ZnHg2PbTe4 (space group R3m, rhombohedral); LAK; electron band mass 0.11 m_0
C7H5BrO2 (space group P21); LDA; electron band mass 4.22 m_0